Relaxed structures from a DFT study of interstitial O near the interface of SiO2 on Si0.5Ge0.5(001) strained to Si

They can include metastable forms and reference structures, such as a clean host or a free molecule. Learned potentials proposed many of the starting structures, and made any amorphous part.

A periodic cell (Ge44H6O70Si89, charge -2), relaxed in r2SCAN:
209
Lattice="10.8886 0 0 0 10.8886 0 0.5626 0.159 30.5215" pbc="T T T"
O 2.874 8.158 0.118
O 8.394 2.66 0.238
Si 4.405 4.144 0.64
Si 1.703 7.087 0.593
Si 3.949 9.314 0.627
Si 1.329 1.242 0.705
Si 9.144 9.096 0.737
Si 7.291 1.545 0.765
Si 9.456 3.777 0.842
Si 7.505 7.348 0.754
Si 2.808 5.393 1.871
Ge 5.627 8.222 1.948
Si 8.325 5.496 1.986
Ge 0.147 8.239 1.957
Si 2.828 10.881 1.99
Ge 5.734 2.805 2.052
Si 8.282 10.811 2.105
Ge 0.116 2.629 2.177
Ge 4.213 6.757 3.32
Ge 4.229 1.389 3.355
Si 1.542 4.084 3.4
Ge 9.722 6.798 3.419
Si 1.511 9.555 3.42
Ge 9.624 1.249 3.548
Si 7.032 4.177 3.473
Si 6.89 9.549 3.486
Si 2.888 8.183 4.748
Si 2.904 2.768 4.791
Si 8.328 2.761 4.832
Ge 0.183 5.411 4.847
Si 8.308 8.176 4.797
Ge 5.583 5.452 4.856
Ge 0.165 10.807 4.918
Ge 5.527 10.888 4.865
Ge 1.552 1.395 6.219
Ge 6.965 1.397 6.22
Si 4.211 4.089 6.246
Si 9.675 4.062 6.226
Ge 1.579 6.827 6.228
Si 4.191 9.479 6.234
Si 9.624 9.481 6.249
Ge 6.953 6.877 6.275
Si 8.288 5.376 7.58
Si 2.843 10.837 7.591
Si 8.321 10.891 7.584
Ge 0.183 2.784 7.654
Ge 5.589 2.754 7.666
Si 2.915 5.455 7.659
Ge 11.027 8.167 7.662
Ge 5.715 8.394 7.751
Ge 4.152 1.343 9.008
Ge 9.683 1.363 9.038
Si 1.591 4.094 9.049
Ge 9.684 6.653 9.001
Ge 4.277 6.869 9.03
Si 1.548 9.519 9.042
Si 6.994 4.082 9.069
Si 7.229 9.736 9.334
Si 2.887 2.738 10.45
Si 8.288 7.915 10.391
O 8.282 10.589 10.413
Si 8.306 2.728 10.475
Ge 5.577 5.396 10.464
Ge 11.077 5.353 10.473
Si 2.861 8.176 10.451
Ge 0.208 10.853 10.459
Ge 5.475 10.889 10.468
Si 9.293 9.689 11.51
Ge 1.59 1.341 11.872
Ge 6.854 1.419 11.902
Si 4.183 4.087 11.871
Si 9.658 4.05 11.88
Ge 6.984 6.71 11.921
Ge 1.477 6.845 11.876
Si 4.133 9.56 11.877
Ge 10.813 8.286 13.079
Si 2.866 5.443 13.239
Ge 5.596 8.241 13.194
Si 8.166 10.822 13.228
Ge 11.063 2.706 13.263
Si 8.362 5.38 13.335
Ge 5.531 2.832 13.392
Si 2.845 10.859 13.368
Ge 9.598 1.234 14.526
Si 1.41 9.389 14.542
Si 1.585 4.074 14.646
Ge 4.258 6.853 14.617
Ge 9.695 6.822 14.712
Si 6.898 9.528 14.708
Ge 4.167 1.391 14.832
Si 7.016 4.131 14.773
Si 10.938 10.698 15.868
Si 8.368 2.641 15.996
Si 2.787 8.161 15.97
Ge 11.12 5.387 16.086
Ge 5.812 5.711 16.118
Si 8.282 8.213 16.075
Si 3.02 2.992 16.211
Ge 5.597 10.879 16.208
O 1.086 0.858 16.595
Si 10.078 3.607 17.251
Si 4.234 4.595 17.349
Si 7.316 1.141 17.443
Si 1.835 6.558 17.391
Si 3.957 9.585 17.38
Si 9.435 9.737 17.371
Si 0.803 2 17.704
O 2.293 2.657 17.712
Ge 6.949 7.178 17.769
O 3.075 5.62 17.934
O 8.407 10.902 17.951
H 3.047 10.506 18.122
O 5.021 3.952 18.634
H 9.684 3.985 18.623
O 1.123 7.183 18.729
O 10.003 8.949 18.712
O 6.819 1.982 18.767
Si 5.349 8.54 18.882
O 11.236 1.211 19.053
Si 6.329 3.393 19.384
O 7.552 4.465 19.444
Si 10.647 7.65 19.439
O 9.604 6.398 19.487
Si 8.012 6.027 19.639
O 5.95 9.83 19.747
O 4.78 7.515 20.056
Si 10.928 1.227 20.623
O 5.848 3.116 20.896
O 11.056 8.116 20.945
O 9.336 1.162 20.985
O 0.658 2.591 21.206
O 7.747 6.336 21.24
Si 5.648 10.398 21.23
O 4.659 0.783 21.3
O 0.705 10.769 21.255
O 3.256 2.954 21.53
Si 4.724 2.34 21.74
Si 4.58 7.665 21.652
O 1.596 4.961 21.902
Si 10.94 9.424 21.881
O 7.043 10.885 21.869
O 3.051 7.267 22.009
Si 8.603 0.242 22.109
Si 1.782 3.341 22.076
O 4.938 9.196 22.072
O 9.36 9.7 22.145
O 5.53 6.673 22.502
Si 7.032 6.111 22.674
Si 2.338 6.067 22.819
O 7.013 4.548 23.135
O 5.218 2.527 23.279
O 0.793 9.157 23.287
O 8.761 0.968 23.541
O 1.527 2.842 23.591
O 3.479 5.236 23.614
O 1.343 6.679 23.932
O 7.73 6.957 23.872
Si 6.224 3.501 24.096
H 1.996 3.257 24.323
Si 0.68 8.054 24.456
O 10.036 7.744 24.777
O 7.226 2.562 24.947
Si 8.118 1.211 24.993
Si 3.942 5.123 25.148
O 5.366 4.375 25.159
Si 8.597 7.212 25.212
O 7.219 10.802 25.416
O 2.777 4.209 25.818
O 4.061 6.585 25.812
O 1.392 8.601 25.781
O 9.352 1.447 26.008
O 8.74 5.808 26.023
O 7.967 8.361 26.175
O 5.454 8.842 26.203
Si 6.903 9.56 26.421
H 2.842 10.592 26.35
O 0.792 2.685 26.661
Si 4.569 7.668 26.909
Si 2.163 9.431 26.935
Si 10.187 2.234 27.142
Si 2.068 3.565 27.122
O 9.389 3.61 27.482
Si 9.001 5.19 27.5
O 3.275 8.401 27.554
O 3.16 2.619 27.837
O 5.323 4.161 27.91
O 6.946 10.182 27.918
O 5.447 6.84 27.996
O 1.104 9.951 28.04
O 1.658 4.781 28.088
O 5.414 1.455 28.236
O 10.223 6.036 28.177
O 7.634 5.354 28.337
O 10.371 1.179 28.359
Si 4.61 2.828 28.524
Si 6.048 5.454 28.598
Si 6.186 0.238 28.999
Si 0.611 5.538 29.062
Si 11.038 10.761 29.073
O 9.925 9.745 29.67
O 1.43 6.732 29.773
H 7.761 7.286 29.842
O 5.122 10.209 29.802
O 7.269 0.934 29.96
O 4.464 3.132 30.103
O 10.924 4.464 30.105
H 2.452 2.302 30.219
O 5.761 5.395 30.192
O 0.981 0.336 30.365

A periodic cell (Ge44H6O70Si89, charge -2), relaxed in r2SCAN:
209
Lattice="10.8886 0 0 0 10.8886 0 0.5626 0.159 30.5215" pbc="T T T"
O 2.845 8.192 0.118
O 8.362 2.701 0.235
Si 4.378 4.179 0.639
Si 1.675 7.119 0.595
Si 3.92 9.351 0.621
Si 1.306 1.28 0.696
Si 7.474 7.411 0.73
Si 9.119 9.143 0.734
Si 7.267 1.579 0.765
Si 9.43 3.818 0.832
Si 2.786 5.43 1.877
Si 8.298 5.562 1.949
Ge 5.6 8.267 1.943
Si 2.799 0.031 1.979
Ge 5.704 2.84 2.046
Ge 0.116 8.27 1.956
Si 8.265 10.857 2.112
Ge 0.092 2.67 2.166
Ge 4.191 1.427 3.346
Ge 4.19 6.804 3.319
Si 1.513 4.119 3.403
Si 7.01 4.251 3.422
Ge 9.688 6.831 3.427
Si 1.48 9.592 3.409
Si 6.858 9.594 3.486
Ge 9.61 1.299 3.553
Si 2.848 8.22 4.738
Si 2.866 2.797 4.796
Si 8.321 2.87 4.775
Ge 5.558 5.483 4.841
Si 8.287 8.236 4.801
Ge 5.501 0.061 4.859
Ge 0.161 5.446 4.86
Ge 0.133 10.826 4.921
Ge 6.917 1.562 6.12
Ge 1.53 1.4 6.232
Si 4.163 4.144 6.236
Ge 1.527 6.891 6.242
Si 4.141 9.536 6.208
Si 9.654 4.097 6.253
Ge 6.969 6.868 6.255
Si 9.554 9.569 6.276
Si 8.168 0.146 7.487
Ge 5.545 2.818 7.644
Si 8.297 5.416 7.637
Si 2.815 10.857 7.638
Ge 0.144 2.764 7.677
Si 2.854 5.481 7.652
Ge 10.931 8.187 7.68
Ge 5.576 8.273 7.661
Ge 9.583 1.347 9.016
Ge 4.188 1.357 9.013
Si 6.989 9.624 8.985
Si 1.58 4.075 9.054
Si 6.965 4.104 9.068
Ge 9.638 6.696 9.12
Ge 4.227 6.828 9.075
Si 1.465 9.528 9.059
O 8.646 9.379 9.198
Si 8.293 8.171 10.413
Ge 5.582 10.875 10.415
Si 2.895 2.725 10.457
Si 8.306 2.753 10.464
Ge 11.065 5.327 10.473
Ge 5.619 5.433 10.508
Si 2.848 8.212 10.452
Ge 10.942 10.814 10.491
Ge 1.554 1.302 11.837
Si 4.21 9.549 11.845
Ge 6.937 1.367 11.87
Si 4.247 4.046 11.873
Si 9.676 4.022 11.909
Ge 1.56 6.754 11.854
Ge 7.098 6.761 11.903
Si 9.6 9.387 11.905
Ge 5.626 8.198 13.181
Si 8.238 10.768 13.199
Ge 11.09 2.677 13.274
Si 8.341 5.317 13.349
Si 2.933 5.383 13.263
Ge 11.004 8.073 13.263
Si 2.883 10.845 13.312
Ge 5.592 2.758 13.382
Ge 9.614 1.214 14.531
Ge 4.295 6.832 14.626
Si 1.5 9.403 14.59
Si 1.604 4.045 14.659
Si 6.917 9.506 14.683
Ge 4.186 1.357 14.818
Si 7.047 4.066 14.806
Ge 9.656 6.719 14.773
Si 10.953 10.679 15.874
Si 8.392 2.596 16.031
Si 2.836 8.13 16.006
Ge 11.15 5.352 16.119
Ge 5.836 5.673 16.123
Si 8.288 8.199 16.079
Si 3.046 2.962 16.21
Ge 5.635 10.864 16.196
O 1.102 0.837 16.599
Si 10.105 3.573 17.278
Si 4.259 4.562 17.356
Si 1.862 6.532 17.422
Si 4.004 9.575 17.384
Si 9.46 9.7 17.381
Si 7.348 1.101 17.469
Si 0.836 1.972 17.718
O 2.332 2.616 17.716
Ge 6.965 7.15 17.776
O 3.098 5.583 17.948
O 8.425 10.847 17.981
H 3.091 10.507 18.107
O 5.047 3.909 18.635
H 9.718 3.946 18.654
O 10.038 8.906 18.71
O 6.848 1.944 18.791
O 1.154 7.142 18.768
Si 5.375 8.529 18.896
O 0.382 1.18 19.064
Si 6.356 3.362 19.393
O 7.575 4.441 19.447
O 9.624 6.367 19.507
Si 10.671 7.617 19.462
Si 8.03 6.002 19.647
O 5.977 9.818 19.763
O 4.786 7.511 20.065
Si 10.951 1.212 20.633
O 5.874 3.103 20.907
O 9.356 1.152 20.987
O 11.061 8.101 20.966
O 0.68 2.58 21.208
O 7.747 6.323 21.24
Si 5.662 10.395 21.241
O 4.671 0.78 21.305
O 0.72 10.754 21.272
O 3.275 2.959 21.523
Si 4.738 2.337 21.746
Si 4.581 7.666 21.66
O 1.603 4.957 21.91
Si 10.948 9.413 21.898
O 7.055 10.888 21.879
O 3.051 7.271 22.015
Si 8.616 0.243 22.116
Si 1.801 3.337 22.077
O 4.944 9.196 22.08
O 9.368 9.697 22.158
O 5.531 6.673 22.506
Si 7.033 6.113 22.678
Si 2.343 6.067 22.826
O 7.013 4.554 23.145
O 5.22 2.53 23.287
O 0.797 9.148 23.306
O 8.774 0.979 23.541
O 1.554 2.831 23.591
O 3.493 5.24 23.612
O 1.353 6.673 23.945
O 7.729 6.971 23.868
Si 6.224 3.507 24.105
H 2.01 3.256 24.325
Si 0.68 8.043 24.473
O 10.036 7.727 24.785
Si 8.124 1.221 24.992
O 7.233 2.571 24.95
O 5.364 4.378 25.168
Si 3.944 5.136 25.151
Si 8.586 7.22 25.216
O 7.222 10.813 25.407
O 2.768 4.233 25.814
O 4.064 6.6 25.808
O 1.379 8.593 25.802
O 9.356 1.456 26.009
O 8.705 5.816 26.027
O 7.966 8.379 26.173
O 5.452 8.86 26.19
H 2.822 10.6 26.334
Si 6.899 9.578 26.417
O 0.783 2.715 26.654
Si 4.569 7.687 26.904
Si 2.155 9.442 26.94
Si 10.182 2.256 27.14
Si 2.059 3.591 27.119
O 9.374 3.625 27.478
Si 8.986 5.204 27.504
O 3.279 8.422 27.552
O 3.152 2.642 27.827
O 5.312 4.189 27.911
O 6.93 10.209 27.91
O 5.454 6.865 27.988
O 1.104 9.971 28.048
O 1.653 4.807 28.086
O 5.406 1.488 28.241
O 10.214 6.056 28.16
O 10.375 1.206 28.358
O 7.629 5.367 28.357
Si 4.596 2.858 28.523
Si 6.04 5.479 28.603
Si 6.172 0.262 28.998
Si 0.599 5.562 29.055
Si 11.03 10.784 29.074
O 9.907 9.778 29.663
O 1.411 6.757 29.771
H 7.725 7.363 29.816
O 5.101 10.233 29.791
O 7.256 0.95 29.964
O 4.432 3.171 30.098
O 10.903 4.485 30.089
H 2.418 2.329 30.194
O 5.737 5.429 30.193
O 0.961 0.357 30.373

A periodic cell (Ge44H6O70Si89), relaxed in r2SCAN:
209
Lattice="10.8886 0 0 0 10.8886 0 0.5626 0.159 30.5215" pbc="T T T"
O 2.886 8.137 0.129
O 8.397 2.643 0.25
Si 4.412 4.122 0.613
Si 1.714 7.062 0.58
Si 3.956 9.3 0.619
Si 1.338 1.211 0.687
Si 7.53 7.31 0.729
Si 9.159 9.061 0.711
Si 7.296 1.519 0.752
Si 9.468 3.756 0.836
Si 2.824 5.37 1.852
Ge 5.66 8.205 1.91
Ge 5.732 2.779 2.037
Si 8.331 5.468 1.988
Ge 0.157 8.208 1.95
Si 2.825 10.856 1.996
Si 8.291 10.771 2.077
Ge 0.134 2.602 2.159
Ge 4.259 6.737 3.264
Ge 4.236 1.364 3.353
Si 1.562 4.054 3.374
Ge 9.733 6.768 3.418
Si 1.504 9.53 3.422
Ge 9.645 1.194 3.505
Si 7.035 4.136 3.462
Si 6.901 9.523 3.475
Si 2.946 8.162 4.679
Si 2.908 2.743 4.784
Si 8.334 2.68 4.781
Ge 0.202 5.365 4.824
Ge 5.585 5.429 4.833
Si 8.33 8.166 4.792
Ge 0.144 10.771 4.934
Ge 5.552 10.873 4.864
Ge 1.675 6.782 6.12
Ge 1.562 1.352 6.21
Ge 6.991 1.365 6.243
Si 9.697 3.949 6.153
Si 4.22 4.068 6.228
Ge 7.011 6.811 6.242
Si 4.182 9.48 6.215
Si 9.618 9.442 6.299
Si 8.33 5.251 7.492
Ge 0.291 8.134 7.533
Ge 5.608 2.764 7.65
Si 2.898 5.409 7.635
Si 2.848 10.833 7.62
Ge 0.175 2.712 7.655
Ge 5.606 8.216 7.662
Si 8.283 10.84 7.678
Ge 9.918 6.485 8.719
Ge 4.116 1.423 8.998
Si 1.541 4.088 9.045
Si 1.515 9.512 9.046
Ge 9.633 1.345 9.069
Si 7.004 4.094 9.057
Ge 4.212 6.811 9.063
Si 6.802 9.699 9.113
O 8.699 7.668 9.26
Ge 5.431 0.125 10.489
Si 2.858 2.783 10.458
Si 8.303 2.753 10.478
Ge 5.625 5.44 10.476
Ge 11.051 5.365 10.497
Si 2.862 8.216 10.457
Si 8.073 8.401 10.549
Ge 11.015 10.835 10.479
Ge 1.538 1.372 11.857
Ge 6.889 1.44 11.899
Si 4.22 4.103 11.87
Si 9.631 4.078 11.903
Ge 1.533 6.812 11.858
Ge 6.959 6.848 11.94
Si 9.58 9.541 11.886
Si 4.133 9.6 11.884
Ge 10.939 8.132 13.231
Si 8.191 10.856 13.223
Ge 11.044 2.742 13.279
Si 2.898 5.439 13.266
Si 8.32 5.439 13.313
Ge 5.533 8.275 13.251
Si 2.829 10.911 13.347
Ge 5.544 2.83 13.398
Ge 9.572 1.296 14.548
Si 1.426 9.465 14.581
Si 1.578 4.093 14.659
Ge 4.222 6.88 14.666
Si 6.891 9.563 14.702
Ge 4.156 1.415 14.837
Si 7 4.178 14.775
Ge 9.629 6.794 14.784
Si 10.905 10.748 15.882
Si 8.35 2.699 16.017
Si 2.766 8.199 16.006
Ge 11.12 5.398 16.108
Ge 5.793 5.743 16.141
Si 8.255 8.258 16.099
Si 3.009 3.016 16.228
Ge 5.594 10.91 16.206
O 1.07 0.91 16.572
Si 10.073 3.631 17.282
Si 4.218 4.62 17.374
Si 1.813 6.595 17.418
Si 3.957 9.623 17.393
Si 9.424 9.773 17.397
Si 7.295 1.182 17.453
Si 0.796 2.015 17.727
O 2.289 2.67 17.72
Ge 6.934 7.202 17.789
O 3.054 5.65 17.931
O 8.39 10.942 17.943
H 3.049 10.575 18.094
H 9.681 4.03 18.645
O 5.001 3.98 18.651
O 1.099 7.214 18.743
O 9.988 8.977 18.72
O 6.789 2.012 18.765
Si 5.334 8.568 18.908
O 11.217 1.197 19.044
Si 6.31 3.419 19.406
O 7.537 4.489 19.423
O 9.585 6.427 19.481
Si 10.627 7.681 19.468
Si 8.003 6.04 19.662
O 5.941 9.861 19.746
O 4.772 7.533 20.061
Si 10.93 1.239 20.631
O 5.844 3.141 20.913
O 9.34 1.181 20.993
O 11.04 8.143 20.962
O 0.674 2.617 21.158
Si 5.648 10.421 21.244
O 4.66 0.805 21.3
O 7.738 6.336 21.251
O 0.712 10.785 21.261
O 3.258 2.975 21.535
Si 4.575 7.68 21.668
Si 4.719 2.357 21.761
O 1.595 4.981 21.892
Si 10.945 9.45 21.91
O 7.049 10.902 21.862
O 3.047 7.282 22.012
Si 8.605 0.268 22.127
Si 1.776 3.361 22.065
O 4.941 9.212 22.072
O 9.367 9.729 22.171
O 5.529 6.684 22.503
Si 7.025 6.114 22.695
Si 2.336 6.078 22.823
O 7.006 4.553 23.15
O 5.219 2.531 23.294
O 0.81 9.171 23.302
O 8.748 0.999 23.552
O 1.492 2.847 23.567
O 3.479 5.241 23.61
O 1.346 6.687 23.938
O 7.73 6.964 23.88
Si 6.221 3.506 24.119
H 1.957 3.243 24.312
Si 0.686 8.061 24.467
O 10.038 7.757 24.771
Si 8.104 1.213 25.01
O 7.216 2.568 24.978
Si 3.927 5.121 25.148
O 5.357 4.383 25.171
Si 8.606 7.214 25.216
O 7.21 10.796 25.415
O 2.762 4.195 25.803
O 4.035 6.577 25.826
O 1.392 8.599 25.798
O 9.336 1.427 26.035
O 8.758 5.806 26.019
O 7.974 8.355 26.185
O 5.457 8.822 26.189
H 2.853 10.595 26.34
Si 6.899 9.547 26.412
O 0.788 2.662 26.655
Si 4.565 7.661 26.908
Si 2.178 9.437 26.934
Si 10.185 2.222 27.149
Si 2.061 3.547 27.107
O 9.399 3.605 27.493
Si 9.005 5.182 27.494
O 3.288 8.412 27.565
O 3.155 2.605 27.826
O 5.317 4.152 27.906
O 6.932 10.161 27.917
O 5.442 6.833 28.001
O 1.653 4.76 28.082
O 1.132 9.963 28.052
O 5.416 1.447 28.229
O 10.217 6.029 28.194
O 7.633 5.345 28.326
O 10.379 1.18 28.382
Si 4.605 2.817 28.505
Si 6.048 5.445 28.583
Si 6.181 0.228 28.985
Si 0.614 5.522 29.052
Si 11.044 10.751 29.071
O 9.935 9.715 29.657
O 1.439 6.712 29.772
H 7.786 7.235 29.823
O 5.114 10.218 29.812
O 7.269 0.915 29.955
O 4.457 3.113 30.092
O 10.94 4.457 30.119
H 2.465 2.246 30.185
O 5.774 5.375 30.187
O 0.957 0.3 30.4

A periodic cell (Ge44H6O70Si89), relaxed in r2SCAN:
209
Lattice="10.8886 0 0 0 10.8886 0 0.5626 0.159 30.5215" pbc="T T T"
O 2.862 8.14 0.119
O 8.38 2.645 0.239
Si 4.403 4.13 0.612
Si 1.694 7.063 0.57
Si 3.944 9.296 0.597
Si 1.333 1.206 0.683
Si 7.285 1.521 0.748
Si 7.507 7.317 0.734
Si 9.133 9.082 0.714
Si 9.457 3.759 0.815
Si 2.812 5.375 1.862
Ge 0.13 8.213 1.936
Ge 5.629 8.2 1.907
Ge 5.72 2.78 2.041
Si 8.319 5.464 1.981
Si 2.837 10.854 1.982
Ge 0.125 2.612 2.141
Si 8.282 10.796 2.102
Ge 4.229 6.743 3.281
Ge 4.233 1.367 3.357
Si 1.544 4.052 3.375
Ge 9.723 6.764 3.402
Si 1.497 9.528 3.381
Ge 9.63 1.254 3.519
Si 7.023 4.133 3.462
Si 6.868 9.529 3.455
Si 2.878 8.148 4.7
Si 2.894 2.734 4.801
Ge 0.187 5.373 4.836
Ge 5.58 5.423 4.836
Si 8.302 8.169 4.766
Si 8.312 2.708 4.861
Ge 0.163 10.796 4.884
Ge 5.567 10.885 4.895
Ge 1.529 1.366 6.224
Si 4.234 4.043 6.225
Si 9.652 4.054 6.217
Ge 1.609 6.779 6.18
Ge 6.974 6.831 6.234
Si 4.112 9.509 6.17
Si 9.635 9.464 6.186
Ge 7.049 1.293 6.308
Si 8.295 5.373 7.606
Ge 0.165 8.114 7.62
Ge 5.466 8.177 7.595
Si 2.823 10.838 7.634
Ge 5.631 2.712 7.694
Ge 0.151 2.763 7.654
Si 2.893 5.38 7.661
Si 8.475 10.562 7.999
Ge 4.125 1.389 9.016
Ge 9.646 6.697 9.014
Si 1.475 9.532 9.045
O 9.309 9.496 9.017
Ge 9.629 1.448 9.091
Si 1.54 4.076 9.053
Si 6.963 4.115 9.073
Ge 4.172 6.787 9.081
Si 6.641 9.558 9.074
Si 8.471 8.443 10.128
Si 2.888 2.789 10.481
Si 8.292 2.802 10.514
Ge 11.024 5.358 10.472
Ge 5.655 5.497 10.518
Si 2.827 8.221 10.471
Ge 5.415 10.929 10.528
Ge 11.034 10.895 10.522
Ge 7.155 6.968 11.765
Ge 1.579 1.391 11.886
Ge 6.896 1.408 11.877
Si 4.246 4.126 11.868
Si 9.645 4.093 11.934
Ge 1.511 6.787 11.853
Si 9.607 9.505 11.874
Si 4.104 9.569 11.931
Ge 5.621 8.237 13.178
Si 8.201 10.822 13.206
Ge 11.065 2.744 13.3
Si 2.905 5.436 13.271
Si 8.315 5.476 13.291
Ge 10.948 8.124 13.256
Ge 5.559 2.818 13.388
Si 2.836 10.912 13.389
Ge 9.585 1.269 14.528
Ge 4.274 6.881 14.623
Si 1.44 9.453 14.599
Si 1.587 4.101 14.675
Si 7.021 4.179 14.75
Si 6.891 9.553 14.69
Ge 4.173 1.421 14.849
Ge 9.628 6.787 14.793
Si 10.913 10.736 15.89
Si 8.367 2.687 15.994
Si 2.812 8.187 15.989
Ge 11.125 5.404 16.124
Ge 5.808 5.731 16.13
Si 8.262 8.264 16.102
Si 3.021 3.018 16.243
Ge 5.612 10.908 16.204
O 1.077 0.909 16.567
Si 10.079 3.623 17.276
Si 7.31 1.184 17.446
Si 4.23 4.626 17.379
Si 1.833 6.603 17.414
Si 3.977 9.62 17.387
Si 9.429 9.775 17.406
Si 0.804 2.01 17.726
O 2.297 2.663 17.73
Ge 6.946 7.195 17.784
O 3.066 5.654 17.938
O 8.401 10.948 17.953
H 3.057 10.563 18.085
H 9.669 4.004 18.639
O 5.017 3.998 18.66
O 1.118 7.241 18.731
O 9.988 8.98 18.732
O 6.799 2.022 18.751
Si 5.348 8.564 18.904
O 11.225 1.186 19.041
Si 6.325 3.424 19.405
O 7.555 4.489 19.433
O 9.607 6.423 19.476
Si 10.642 7.683 19.465
Si 8.022 6.042 19.658
O 5.956 9.852 19.748
O 4.77 7.533 20.055
Si 10.94 1.233 20.627
O 5.861 3.131 20.91
O 9.35 1.177 20.992
O 11.054 8.137 20.963
O 0.686 2.611 21.151
O 7.756 6.344 21.247
Si 5.659 10.414 21.243
O 4.67 0.799 21.301
O 0.722 10.781 21.263
O 3.272 2.973 21.53
Si 4.579 7.677 21.66
Si 4.732 2.352 21.756
O 1.605 4.977 21.885
Si 10.954 9.444 21.908
O 7.058 10.899 21.864
O 3.051 7.283 22.012
Si 8.614 0.263 22.124
Si 1.789 3.356 22.057
O 4.952 9.205 22.072
O 9.375 9.723 22.169
O 5.532 6.673 22.487
Si 7.032 6.115 22.683
Si 2.341 6.075 22.818
O 7.018 4.554 23.143
O 5.228 2.531 23.291
O 0.813 9.166 23.305
O 8.759 0.995 23.55
O 1.504 2.844 23.56
O 3.486 5.242 23.606
O 1.348 6.679 23.933
O 7.722 6.971 23.874
Si 6.231 3.508 24.111
H 1.975 3.24 24.302
Si 0.685 8.051 24.463
O 10.037 7.744 24.766
Si 8.108 1.212 25.003
O 7.227 2.571 24.972
Si 3.935 5.12 25.142
O 5.367 4.385 25.166
Si 8.6 7.215 25.208
O 7.206 10.798 25.405
O 2.772 4.189 25.797
O 4.038 6.574 25.827
O 1.386 8.584 25.8
O 9.335 1.419 26.036
O 8.739 5.804 26.012
O 7.975 8.359 26.178
O 5.455 8.824 26.189
H 2.832 10.593 26.344
Si 6.899 9.55 26.403
O 0.787 2.664 26.645
Si 4.564 7.662 26.906
Si 2.166 9.428 26.934
Si 10.184 2.223 27.142
Si 2.061 3.548 27.096
O 9.396 3.605 27.483
Si 8.996 5.182 27.484
O 3.285 8.411 27.563
O 3.149 2.607 27.828
O 5.311 4.155 27.908
O 6.936 10.17 27.907
O 5.441 6.837 28.003
O 1.648 4.764 28.066
O 1.115 9.946 28.054
O 5.412 1.453 28.235
O 10.211 6.034 28.175
O 7.63 5.342 28.328
O 10.386 1.187 28.381
Si 4.597 2.821 28.506
Si 6.045 5.448 28.582
Si 6.177 0.225 28.977
Si 0.605 5.521 29.032
Si 11.036 10.751 29.068
O 9.912 9.733 29.66
O 1.429 6.706 29.762
H 7.777 7.24 29.825
O 5.108 10.201 29.788
O 7.257 0.903 29.963
O 4.445 3.122 30.094
O 10.922 4.453 30.092
H 2.46 2.238 30.178
O 5.769 5.379 30.187
O 0.959 0.289 30.398
